r2SCAN gives SrC2 (C2/c) a ρ_calc of 3.46 g/cc, an energy relative to the most stable decomposition products of 104 meV per atom and a cohesive energy (E_coh) of 5.72 eV/atom. Experimentally, SrC2 (I4/mmm) has a density of 3.285 g/cm³ (X-ray).
r2SCAN gives Sr2LaSi (P21/c) a ρ_calc of 3.58 g/cc, an energy relative to the most stable decomposition products of 21 meV per atom, a cohesive energy (E_coh) of 3.45 eV/atom and a density of states at the Fermi level of 0.46 per eV per atom.
r2SCAN+rVV10 predicts that BiSi2Se6 (P-1) has a ρ_calc of 4.78 g/cc, an energy relative to the most stable decomposition products of 15 meV per atom and a cohesive energy (E_coh) of 3.60 eV/atom.
r2SCAN gives Gd4O5 (Immm) a ρ_calc of 9.12 g/cc, an energy relative to the most stable decomposition products of 168 meV per atom, a cohesive energy (E_coh) of 6.64 eV/atom and a density of states at the Fermi level of 0.14 per eV per atom.